Crystal & System & Method & Remark & Result \\
\hline
aqueous cleavage of the Hf-O bond of Hf(OH)3-OTi(OH)3 (a cluster model of doped or mixed HfO2) by H2O2 (keeping its O-O bond) & 3 additional explicit waters, etchant concentration 1 mol L⁻¹, via initial coordination of the entering ligand to the metal, not the lowest route located & ωB97M-V/SMD//B3LYP-D4 & this method missed its lab check; the metal has fewer neighbors than in many solids, so may react far more easily than its film; the metal may hold too few waters; ωB97M-V's barriers on metals are below measured ones; forms with a further bridge, which can be much lower, were left out & ΔG‡ at 25 °C (maximum rise in G from the reactants or any prior minimum) 77.3 kJ mol⁻¹ \\
cleavage of the Si-N bond in Si(NH$_{2}$)$_{3}$-NHSiH$_{3}$ (Si3N4 cluster model) by aqueous HF in the presence of H$_{3}$PO$_{4}$ & reactants plus 3 explicit H2O, preformed etchant complex conc. 1 M, associative mechanism & ωB97M-V/SMD//B3LYP-D4 & this method missed its lab check; probably overstates the barrier, as another protonated group would leave first; ωB97M-V's Si-N barriers are far below those from measured etch rates & free energy of activation ΔG$_{act}$ (25 °C, max. rise from reactants or any prior minimum, even off-path) 98.5 kJ mol⁻¹; decadic logarithm of the Eyring–Polanyi rate per bond in s⁻¹ at 25 °C with the pre-formed etchant complex at 1 mol dm⁻³ -4.5 \\
Si-Si oxidation step for Si in NH$_{3}$/H$_{2}$O$_{2}$/H2O solution (cluster model: Si(SiH$_{3}$)(OH)$_{2}$-SiH$_{3}$) & 3 additional explicit water molecules, 1 M preassociated etchant, stepwise oxidation & ωB97M-V/C-PCM//B3LYP-D4 & this method missed its lab check & ΔG‡ at 25 °C (maximum rise in G from the reactants or any prior minimum) 54.6 kJ mol⁻¹; decadic logarithm of the Eyring–Polanyi rate per bond in s⁻¹ at 25 °C with the pre-formed etchant complex at 1 mol dm⁻³ 3.2 \\
cleavage of the Si-N bond in Si(NHSiH$_{3}$)$_{2}$(OH)-NHSiH$_{3}$ (Si3N4 cluster model) by aqueous HF in the presence of H$_{3}$PO$_{4}$ & reactants plus 3 explicit H2O, preformed etchant complex conc. 1 M, associative mechanism & LC-ωPBE-D3(BJ)/SMD//B3LYP-D4 & this method missed its lab check; another path, with a much lower barrier, may be taken instead; ωB97M-V's Si-N barriers are far below those from measured etch rates & free energy of activation ΔG$_{act}$ (25 °C, max. rise from reactants or any prior minimum, even off-path) 88.1 kJ mol⁻¹; decadic logarithm of the Eyring–Polanyi rate per bond in s⁻¹ at 25 °C with the pre-formed etchant complex at 1 mol dm⁻³ -2.6 \\
Ge-Ge bond cleavage in GeH(GeH$_{3}$)$_{2}$-GeH$_{3}$ (a cluster model of germanium) by OH⁻ in aqueous solution & direct reaction in 1 M etchant without forming an adduct, 3 extra explicit solvent waters & r2SCAN-D4/SMD//B3LYP-D4 & this method missed its lab check; ωB97M-V's barriers for Ge and SiGe are far above those from measured etch rates & ΔG‡ at 25 °C (maximum rise in G from the reactants or any prior minimum) 99.8 kJ mol⁻¹; log10(k$_{Eyring}$/s⁻¹) per bond at 25 °C with 1 mol/L etchant -4.7 \\
the aqueous cleavage of the Si-O bond of Si(OSiH3)F2-OSiH3 (a cluster model of SiO2) by HCl & 3 further explicit waters, etchant at 1 mol/L, its parts already together, associative path & DLPNO-CCSD(T)/CBS//B3LYP-D4 plus ωB97M-V/SMD solvation & this method missed its lab check & ΔG‡ at 25 °C (maximum rise in G from the reactants or any prior minimum) 102.5 kJ mol⁻¹; decadic logarithm of the Eyring–Polanyi rate per bond in s⁻¹ at 25 °C with the pre-formed etchant complex at 1 mol dm⁻³ -5.2 \\
wet-etch step in which aqueous OH⁻ cleaves the SiC or SiCO model cluster Si(OH)$_{3}$-CH$_{2}$SiH$_{3}$ at the Si-C bond & no further explicit waters, etchant at 1 mol/L, associative path & DLPNO-CCSD(T)/CBS//B3LYP-D4 plus ωB97M-V/SMD solvation & this method missed its lab check; with so few waters the separated reactants lie too high, so the etchant seems too reactive & ΔG‡ at 25 °C (maximum rise in G from the reactants or any prior minimum) 85.1 kJ mol⁻¹; log10(k$_{Eyring}$/s⁻¹) per bond at 25 °C with 1 mol/L etchant -2.1 \\
Si-N bond-breaking reaction in wet etching of silicon nitride by aqueous F⁻ (cluster model Si(OH)3-NHSi(OH)3) & 3 further explicit waters, etchant at 1 mol/L, associative path & PBE0-D3(BJ)/SMD//B3LYP-D4 & this method missed its lab check; ωB97M-V's Si-N barriers are far below those from measured etch rates & ΔG‡ at 25 °C (maximum rise in G from the reactants or any prior minimum) 45.3 kJ mol⁻¹; log10(k$_{Eyring}$/s⁻¹) per bond at 25 °C with 1 mol/L etchant 4.9 \\
aqueous cleavage of the Si-O bond of Si(OH)2-O in the ring Si(OH)2O(SiH2O)4 (a cluster model of SiO2) by acid hydrolysis with H3O⁺ & explicit solvation by 3 further H2O, 1 mol dm⁻³ etchant, by an associative mechanism & ωB97M-V/C-PCM//B3LYP-D4 & this method missed its lab check; probably too high, as the hydronium must stay beside the bond & ΔG‡ at 25 °C (maximum rise in G from the reactants or any prior minimum) 94.5 kJ mol⁻¹; log10(k$_{Eyring}$/s⁻¹) per bond at 25 °C with 1 mol/L etchant -3.8 \\
ethylenediamine-assisted Si–O hydrolysis step in the aqueous etching of SiO$_{2}$ (modeled by the Si(OH)F$_{2}$-OSiH$_{3}$ cluster) & explicit solvation by 3 further H2O, 1 mol dm⁻³ etchant, by an associative mechanism & ωB97M-V/SMD//B3LYP-D4 & this method missed its lab check & free energy of activation ΔG$_{act}$ (25 °C, max. rise from reactants or any prior minimum, even off-path) 49.5 kJ mol⁻¹; log10(k$_{Eyring}$/s⁻¹) per bond at 25 °C with 1 mol/L etchant 4.1 \\
wet-etch step in which aqueous HF$_{2}$⁻ breaks the In-O bond of the In$_{2}$O$_{3}$ cluster model InF$_{2}$(H$_{2}$O)-OIn(OH)$_{2}$(H$_{2}$O) & 3 additional explicit water molecules, 1 M etchant, pathway in which the metal first binds the incoming group & PBE0-D3(BJ)/SMD//B3LYP-D4 & this method missed its lab check; the metal has fewer neighbors than in many solids, so may react far more easily than its film; the metal may hold too few waters; ωB97M-V's barriers on metals are below measured ones; forms with a further bridge, which can be much lower, were left out & ΔG‡ at 25 °C (maximum rise in G from the reactants or any prior minimum) 44.9 kJ mol⁻¹; log10(k$_{Eyring}$/s⁻¹) per bond at 25 °C with 1 mol/L etchant 4.9 \\
aqueous oxidation of the Si-Si bond of Si(SiH3)F2-SiH3 (a cluster model of silicon) by H2O2 with F⁻ & 3 additional explicit water molecules, 1 M preassociated etchant, stepwise oxidation & r2SCAN-D4/SMD//B3LYP-D4 & this method missed its lab check & free energy of activation ΔG$_{act}$ (25 °C, max. rise from reactants or any prior minimum, even off-path) 21.6 kJ mol⁻¹; decadic logarithm of the Eyring–Polanyi rate per bond in s⁻¹ at 25 °C with the pre-formed etchant complex at 1 mol dm⁻³ 9.0 \\
NH$_{3}$-promoted Si–O hydrolysis in water of Si(CH$_{3}$)$_{3}$-OSiH$_{3}$ (a cluster model of low-k organosilicate glass) & direct reaction in 1 M etchant without forming an adduct, 3 extra explicit solvent waters & PBE0-D3(BJ)/SMD//B3LYP-D4 & this method missed its lab check & ΔG‡ at 25 °C (maximum rise in G from the reactants or any prior minimum) 96.6 kJ mol⁻¹; log10(k$_{Eyring}$/s⁻¹) per bond at 25 °C with 1 mol/L etchant -4.1 \\
aqueous-phase oxidation of the Ge-H bond in the GeH(GeH$_{3}$)$_{2}$-H cluster model of Ge by the HO$_{2}$⁻ anion & no further explicit waters, etchant at 1 mol/L, one-step oxidation & PBE0-D3(BJ)/SMD//B3LYP-D4 & this method missed its lab check; B3LYP-D4 and ωB97M-V disagree, so the saddle may be misplaced; with so few waters the separated reactants lie too high, so the etchant seems too reactive; ωB97M-V's barriers for Ge and SiGe are far above those from measured etch rates & ΔG‡ at 25 °C (maximum rise in G from the reactants or any prior minimum) 84.7 kJ mol⁻¹; log10(k$_{Eyring}$/s⁻¹) per bond at 25 °C with 1 mol/L etchant -2.0 \\
splitting of the Si–O linkage of SiF$_{3}$-OSi(NH$_{2}$)$_{3}$ (a molecular model of silicon oxynitride) by HF acting with the H$_{3}$O⁺ cation in aqueous media & reactants plus 3 explicit H2O, preformed etchant complex conc. 1 M, associative mechanism & ωB97M-V/SMD//B3LYP-D4 & this method missed its lab check & ΔG‡ at 25 °C (maximum rise in G from the reactants or any prior minimum) 42.6 kJ mol⁻¹; decadic logarithm of the Eyring–Polanyi rate per bond in s⁻¹ at 25 °C with the pre-formed etchant complex at 1 mol dm⁻³ 5.3 \\
wet-etch step in which aqueous OH⁻ cleaves the SiC or SiCO model cluster Si(CH$_{2}$SiH$_{3}$)$_{2}$F-CH$_{2}$SiH$_{3}$ at the Si-C bond & explicit solvation by 3 further H2O, 1 mol dm⁻³ etchant, by an associative mechanism & ωB97M-V/C-PCM//B3LYP-D4 & this method missed its lab check & ΔG‡ at 25 °C (maximum rise in G from the reactants or any prior minimum) 94.7 kJ mol⁻¹; log10(k$_{Eyring}$/s⁻¹) per bond at 25 °C with 1 mol/L etchant -3.8 \\
the aqueous cleavage of the Hf-O bond of Hf(OH)3-OHf(OH)3 (a cluster model of HfO2) by water (helped by NH3) & 3 further explicit waters, etchant at 1 mol/L, hydrolysis & ωB97M-V/C-PCM//B3LYP-D4 & this method missed its lab check; the metal has fewer neighbors than in many solids, so may react far more easily than its film; the metal may hold too few waters; ωB97M-V's barriers on metals are below measured ones; forms with a further bridge, which can be much lower, were left out & ΔG‡ at 25 °C (maximum rise in G from the reactants or any prior minimum) 69.4 kJ mol⁻¹; log10(k$_{Eyring}$/s⁻¹) per bond at 25 °C with 1 mol/L etchant 0.6 \\
the aqueous cleavage of the Al-O bond of Al(OH)2(H2O)-OSi(OH)3 (a cluster model of a silicate of Al) by water (helped by NH3) & 3 further explicit waters, etchant at 1 mol/L, hydrolysis & ωB97M-V/C-PCM//B3LYP-D4 & this method missed its lab check; the metal has fewer neighbors than in many solids, so may react far more easily than its film; the metal may hold too few waters; ωB97M-V's barriers on metals are below measured ones; forms with a further bridge, which can be much lower, were left out & ΔG‡ at 25 °C (maximum rise in G from the reactants or any prior minimum) 85.7 kJ mol⁻¹; log10(k$_{Eyring}$/s⁻¹) per bond at 25 °C with 1 mol/L etchant -2.2 \\
oxidation of the Si-Si bond in the silicon cluster model Si(OH)$_{3}$-SiH$_{3}$ by H$_{2}$O$_{2}$ in aqueous solution & stepwise oxidation mechanism, 4 additional explicit waters, etchant concentration 1 mol/L & ωB97M-V/SMD//B3LYP-D4 & this method missed its lab check & ΔG‡ at 25 °C (maximum rise in G from the reactants or any prior minimum) 95.8 kJ mol⁻¹; log10(k$_{Eyring}$/s⁻¹) per bond at 25 °C with 1 mol/L etchant -4.0; base-10 logarithm of the second-order rate constant per bond in L/(mol·s) from the Eyring equation at 25 °C and infinite dilution -4.0 \\
rupture of the Si–N linkage upon HF$_{2}$⁻ attack on Si(OH)$_{3}$–NHSiF$_{3}$ (a molecular model of silicon nitride) in aqueous media & explicit solvation by 3 further H2O, 1 mol dm⁻³ etchant, by an associative mechanism & r2SCAN-D4/SMD//B3LYP-D4 & this method missed its lab check; a lower path may exist; ωB97M-V's Si-N barriers are far below those from measured etch rates & ΔG‡ at 25 °C (maximum rise in G from the reactants or any prior minimum) 72.4 kJ mol⁻¹; log10(k$_{Eyring}$/s⁻¹) per bond at 25 °C with 1 mol/L etchant 0.1 \\
the aqueous cleavage of the Ge-Si bond of Ge(SiH3)(OH)2-SiH3 (a cluster model of SiGe) by F⁻ & 3 further explicit waters, etchant at 1 mol/L, an alternative to the lowest path found, direct path with no adduct & PBE0-D3(BJ)/SMD//B3LYP-D4 & this method missed its lab check; ωB97M-V's barriers for Ge and SiGe are far above those from measured etch rates & ΔG‡ at 25 °C (maximum rise in G from the reactants or any prior minimum) 121.7 kJ mol⁻¹ \\
aqueous SiH$_{2}$(OH)-SnH$_{3}$ + F⁻ reaction (Si–Sn cleavage, SiGeSn cluster model) & direct reaction in 1 M etchant without forming an adduct, 3 extra explicit solvent waters & PBE0-D3(BJ)/SMD//B3LYP-D4 & this method missed its lab check; a lower path may exist & ΔG‡ at 25 °C (maximum rise in G from the reactants or any prior minimum) 50.8 kJ mol⁻¹; log10(k$_{Eyring}$/s⁻¹) per bond at 25 °C with 1 mol/L etchant 3.9 \\
the aqueous cleavage of the Si-Cl bond of Si(OH)3-Cl by water (helped by HF) & 3 further explicit waters, etchant at 1 mol/L, direct path with no adduct & r2SCAN-D4/SMD//B3LYP-D4 & this method missed its lab check & ΔG‡ at 25 °C (maximum rise in G from the reactants or any prior minimum) 47.8 kJ mol⁻¹; log10(k$_{Eyring}$/s⁻¹) per bond at 25 °C with 1 mol/L etchant 4.4 \\
aqueous cleavage of the Si-O bond of Si(CH=CH2)(OH)2-OSiH3 (a cluster model of a low-k film or a silane's monolayer) by water & neat H₂O, associative path, 3 added explicit H₂O & ωB97M-V/C-PCM//B3LYP-D4 & this method missed its lab check & ΔG‡ at 25 °C (maximum rise in G from the reactants or any prior minimum) 105.0 kJ mol⁻¹; base-10 logarithm of the per-bond Eyring rate (s⁻¹) in neat water at 25 °C -5.6 \\